First-principles data

Calculations on ullmannite-type BiIrSe (001) (thickness t = 12.6 Å) with DFT (PBEsol) yield an ionization energy of 4.58 eV.
Calculations on AlBN2 (11-20) in R3m, no. 160 (thickness t = 5.7 Å) with sX-LDA yield an ionization energy of 6.13 eV.